a single Mo atom adsorbed on Ag(111) at a biaxial strain of −1.5% was studied in transition-state theory on RPBE with r²SCAN+rVV10's prefactor (remark: not checked against measurements; only a scale, as the barrier is under 3 kT), where its per-path rate constant for hopping in the lowest-barrier direction at 25 °C equals 4.4e+11 s⁻¹, its per-path rate constant for hopping in the lowest-barrier direction at 100 °C equals 5.3e+11 s⁻¹, its per-path rate constant for hopping in the lowest-barrier direction at 250 °C equals 6.6e+11 s⁻¹ and its per-path rate constant for hopping in the lowest-barrier direction at 400 °C equals 7.4e+11 s⁻¹.

A Cl atom (bonded to Si, and to 2 Hf of the surface; one of 2 alike) of intact adsorbed SiCl4 on bare monoclinic HfO2(001) (coverage 0.95 per nm²) was studied in HSE06 ΔSCF on r²SCAN+rVV10 geometries (remark: not checked against measurements; the surface is metastable, as it has a lower form; at best metastable, as a reacted form is lower), where its Cl 2p3/2 core-level shift (CLS) from the line of Cl bound to Si in gas-phase SiCl$_4$ equals -2.05 eV.

Within r2SCAN, an In atom (bonded to 5 O; 3.68 Å from the defect) at an O vacancy (charge +2; the missing O was bonded to 2 In, 1 Ga and 1 Zn; nearest metals In at 2.0 Å, Ga at 2.1 Å, In at 2.6 Å, Zn at 2.8 Å and Zn at 3.2 Å) in amorphous In-Ga-Zn oxide (In:Ga:Zn = 3:1:2) (remark: such values missed their lab check, which had only other elements; a learned potential made the glass; includes a lasting rearrangement of the glass) is found to have a C_Q(¹¹⁵In) of 197 MHz and a quadrupole asymmetry parameter η of 0.79.

Within RPBE, a Co monomer on Zr(0001) (remark: the same calculation in r2SCAN+rVV10 missed its lab check on metal adatoms; the adatom is metastable, as it's lower once it enters or rearranges the surface; the program warned about an electronic state; functionals disagree on its spin; the slab's magnetism may be an artefact) is found to have an adsorption energy referenced to the isolated gas-phase atom (negative if bound) of -4.242 eV.

Within harmonic transition-state theory on optB88-vdW//rev-vdW-DF2, the reaction Rh(CH2CHCH2)* → Rh* + CH2CHCH2* on Al/Rh-terminated RhAl(110) precovered with 3.0 I per nm² (A = 1.01 nm²) (remark: the same calculation in rev-vdW-DF2 missed its lab check on clean surfaces' barriers; DFT didn't follow the whole path) is found to have a log₁₀ of the forward rate constant k$_f$ (s⁻¹) at 200 °C of 0.9, a log₁₀ of the forward rate constant k$_f$ (s⁻¹) at 300 °C of 3.1, a log₁₀ of the forward rate constant k$_f$ (s⁻¹) at 400 °C of 4.7 and a log10 of the reverse rate constant in s⁻¹ at 300 °C, per site at unit coverages of 4.7.

A substitutional Au impurity at the Hf site in HZO (Pc, #7) (spin magnetic moments of 1 and 0 μB in charge states 0 and -1, respectively) was studied in HSE06 (remark: such barriers missed their lab check, and real ones can be far lower), where its Marcus barrier height for electron trapping at the defect with charge 0 equals 1.99 eV.

the aqueous conversion of [Hf(C4H2O4)(OH)2(H2O)5] (dodecahedral, singlet, ligand bound by 1 carboxyl O) to [Hf(C4H3O4)(OH)3(H2O)2] (octahedral, singlet, ligand bound by 1 carboxyl O, protonated at carboxyl O) (balanced by liquid water; ligand, in any protonation state: maleate) was studied in PBE0-D3(BJ)/SMD//B3LYP-D4 with no outer waters (remark: not checked against measurements), where its standard-state Gibbs free energy change (25 °C) equals -25.3 kJ/mol.

a bilayer of GaSe-type GaInS2 (S-Ga-In-S from the bottom) on ZrS2 in AbC CaaC stacking (stacking listed bottom to top, anions in uppercase, layers strained to a common in-plane lattice constant) was studied in LDA (remark: not checked against measurements), where its energy relative to AbC AbbA stacking equals 71.71 meV per unit cell, its vertical distance between the nearest atomic planes of adjacent layers equals 3.495 Å and its potential step ΔV (upper minus lower vacuum) equals -213.0 mV.

An O atom (bonded to 3 In; 2.50 Å from the defect) at interstitial H (charge +1; as a hydroxyl; nearest metals In at 2.6 Å, In at 2.6 Å, In at 2.6 Å, In at 2.7 Å and Zn at 2.8 Å) in In-Zn-O in the amorphous phase (In:Zn at. ratio 2:1) was studied in HSE06 on r²SCAN geometries (remark: such values missed their lab check; a learned potential made the glass; includes a lasting rearrangement of the glass), where its C_Q(¹⁷O) equals 5.23 MHz.

Within r²SCAN molecular dynamics, a primary C recoil in silicon carbide (P6$_3$mc, #186) (4H stacking, 192-atom box at 0 K, recoil from one of the crystallographically distinct sites, bound to 4 silicon atoms, knock-on direction tilted about 3° from [0001] and 68° from aiming at a bonded neighbour, with the Si atom 3.1 Å ahead lying 0.2 Å off the recoil line) (remark: not checked against measurements) is found to have a displacement threshold T$_d$ for residual damage of any type of 93.0 eV and a displacement threshold energy E$_d$ for creating a Frenkel pair of any atom of 93.0 eV.

Within HSE06-D3(BJ)//r²SCAN+rVV10, the etch step (*O)2Si(OH)2 + HF(g) → (*O)SiF(OH)2 + *OH (HF breaking the Si-O back bond) on amorphous SiO$_2$ surface with an OH density of 4.1 nm⁻² (initial Si site coordination: 4 O at 1.60/1.63/1.64/1.64 Å, A$_{cell}$ = 1.45 nm²) (remark: r2SCAN+rVV10 missed its lab check on barriers; one patch of a glass that a learned potential made; one site of one small amorphous model; the surface is metastable, as it has a lower form) is found to have a ΔE‡ relative to the adsorbed state of 1.31 eV and an activation energy of the reverse reaction of 1.03 eV.

Within LAK on r²SCAN geometries, an O atom (bonded to 2 Ga and 1 Zn; 3.60 Å from the defect) at an O vacancy (charge 0; the missing O was bonded to 1 Ga and 2 Zn; nearest metals Ga at 1.5 Å, Zn at 1.8 Å, Zn at 2.1 Å, Ga at 2.8 Å and Ga at 3.3 Å) in Ga-Zn-O in the amorphous phase (Ga:Zn at. ratio 1:1) (remark: such values missed their lab check; a learned potential made the glass; the sign means little, as η is near 1) is found to have a C_Q(¹⁷O) of -3.54 MHz.

A Si atom (bonded to 3 H and N) of intact adsorbed SiH3(NMe2) on pristine CoSi$_2$(111) terminated by a complete Si–Co–Si triple layer (adsorption density 0.91 nm⁻²) was studied in RPBE ΔSCF on r²SCAN+rVV10 geometries (remark: its lab check passed, but had no case like this; at best metastable, as a reacted form is lower), where its BE(Si 2p3/2) relative to the Fermi edge with single-line experimental calibration equals 101.28 eV and its Si 2p3/2 core-level shift with respect to the substrate line equals 1.78 eV.

Within HSE06, a substitutional F impurity at the O site neighboring a substitutional Cl impurity at the O site in alpha-alumina (charge -1, spin 1/2, about C1 symmetry, nucleus: O with 4 Al at 1.83 to 2.14 Å, 3.34 Å from the atom with the most spin) (remark: this charge is never the stable one) is found to have a ¹⁷O A-tensor eigenvalue of smallest magnitude of -34.7 MHz, a principal component of A(¹⁷O) with the second-largest magnitude of -34.9 MHz, a largest-magnitude principal value of the ¹⁷O hyperfine tensor of -46.6 MHz and a core-polarisation term of the isotropic ¹⁷O HFCC of 2.45 MHz.

Within HSE06, a near-interfacial O_i defect in the SiO$_2$-on-4H-SiC(1$\bar{1}$00) structure (0.0 Å into the 4H-SiC from interface 2, bonded to 2 Si at charge +1, bonded to 2 Si at charge -2) (remark: one site in one model; one charge is only metastable; the defect moves or rebonds away from this site; this method missed its lab check) is found to have an ε(+1/0) − E$_{VBM}$, 4H-SiC of -0.09 eV, an E$_{CBM}$ − ε(+1/0) in 4H-SiC of 3.22 eV, a thermodynamic transition level ε(+1/0) relative to the valence band maximum of amorphous SiO$_2$ of 2.37 eV and a (+1/0) charge transition level below the CBM of amorphous SiO$_2$ of 5.11 eV.

Within optB86b-vdW on r²SCAN geometries, a Mg interstitial in rhodium silicide (Pnma, #62) (remark: not checked against measurements; it pushes an atom of Si off its site) is found to have a Mg defect formation energy (reference: elemental bulk Mg) of 2.75 eV.

Within PBEsol on r²SCAN+rVV10 geometries, a free-standing ($\bar{1}$11) slab of monoclinic (P21/c) Hf$_{0.5}$Zr$_{0.5}$O$_2$ with 6 cation layers (Hf and Zr in alternate planes, with 2 H2O taken up on each face, doped with 1 Ti for Hf per 44 Å² cell, dopants in the outermost cation layer at the face with the higher vacuum level before doping) (remark: not checked against measurements) is found to have a solution energy E$_{sol}$ referenced to rutile-phase TiO$_2$ and monoclinic HfO$_2$ of 0.148 eV per Ti.

Within r2SCAN, H interstitial in amorphous In-Sc-O (In:Sc = 5:1) (+1 charge state, OH with O bonded to Sc×2 (2.14/2.20 Å) and In (2.32 Å), d(H···O) = 1.61 Å to the next O) (remark: a learned potential made the glass; this method's wavenumbers just missed their lab check) is found to have an O-H stretching mode frequency (harmonic) of 2804 cm⁻¹, an O-H bond length of 1.011 Å and a Q$_B$(H) of 0.61 e.

Within r²SCAN-D4/SMD//B3LYP-D4, the cleavage of the Si–Ge bond by aqueous HF$_2$⁻ in the Si(OH)F$_2$-GeH$_3$ cluster model of SiGe (3 extra explicit H2O, [etchant] = 1 M, associative pathway) (remark: this method missed its lab check) is found to have a Gibbs energy of I4 with respect to the separated reactants at 25 °C, broken-bond species with a new group on the centre of -12.5 kJ/mol and a ΔG(separated reactants → product complex) at 25 °C of -120.7 kJ/mol.

the P21/c monoclinic phase of HfO$_2$ with Al dopants on 9.38% of cation sites and P co-dopants on 9.38% (cell and ions relaxed to zero stress, single Hf$_{26}$Al$_3$P$_3$O$_{64}$ SQS cell) was studied in r²SCAN+rVV10, where its cell angle beta equals 101.1 degrees and its volume per cation equals 33.99 Å^3.

Within r²SCAN+rVV10, the reaction O-ZnEt* + H2O → O-Zn(OH)* + C2H6 (co-reactant's ligand exchange; following O-H* + ZnEt2 → O-ZnEt* + C2H6; the grafted Zn is bonded to one O and one OH of the surface) on hydroxylated (110) face of rutile SnO$_2$ with 4.7 terminal OH and 4.7 bridging OH per nm² (surface supercell of 1.29 nm²) (remark: not checked against measurements; other bonds change too; sensitive to the slab's thickness) is found to have an E(separated products) − E(separated reactants) of -0.94 eV, an energy change from separated reactants to products still adsorbed on the surface of -1.39 eV and a desorption energy of the gas-phase product of 0.45 eV.

Ag at the Mo(110)/TaN(0001) coincidence interface with N-terminated WC-type TaN (interfacial solute density of one atom per 1.05 nm², 15:14 surface cells in coincidence at 0.4°, TaN side strained by 1.4% and -0.7%) was studied in r2SCAN (remark: not checked against measurements; an idealized interface, with no sites tried inside the TaN; the fracture surfaces are metastable), where its free-surface segregation energy of a substitutional solute in bulk molybdenum, segregated to the TaN fracture surface (negative if bound) equals -1.19 eV.

Within RPBE ΔSCF on r²SCAN+rVV10 geometries, a surface Ru atom (bonded to O and 9 Ru, and to Zn of the adsorbate; 1.2 Å below the adsorbate-free surface's top heavy atom) beside intact adsorbed ZnMe2 on O-precovered Ru(0001) (0.25 ML, hcp sites, 2×2) (adsorption density 0.99 nm⁻²) (remark: its lab check passed, but had no case like this; at best metastable, as a reacted form is lower) is found to have a BE(Ru 3d5/2) relative to the Fermi edge with single-line experimental calibration of 279.97 eV and a Ru 3d5/2 core-level shift with respect to the substrate line of -0.03 eV.

Within PBEsol + Kubo-Greenwood, Ge randomly substituted for Al in aluminum (Fm$\bar{3}$m, #225) (defect-to-lattice-site ratio 12.0:100, frozen ions, orientationally averaged) is found to have a ρ$_{res}$ of 6.4 μΩ cm and a concentration-normalised residual resistivity of the defects of 0.53 μΩ cm per % of sites.